Calculated properties

We ran HSE06 on CaMgTl2BrCl5 (P1) (under an applied pressure of 4 GPa) and found that its calculated direct band gap is 4.408 eV.

We ran MS-PBEl on strontium carbonate (SrCO3) (C2/m) and found that its calculated direct band gap is 4.990 eV.

When Ga2Y2BN5 (Imm2) is calculated with HSE06, the calculated direct band gap is 1.968 eV.

We ran optB86b-vdW on Lu4S2TeSeH4 (C2/m) and found that its calculated direct band gap is 1.923 eV.